According to r2SCAN on HSE06 geometries, the complex formed by zinc at the aluminum position and zinc at the aluminum position in AlN (charge 0, spin 1, about Cs symmetry, nucleus: N with 2 Al at 1.86 to 1.87 Å and 2 Zn at 1.98 to 2.20 Å, with the most spin) (remark: sensitive to the k-mesh) has a ¹⁴N quadrupole coupling constant e²qQ/h of 5.15 MHz and a spin-up minus spin-down electron count in the atom's Voronoi cell of 0.613 electrons.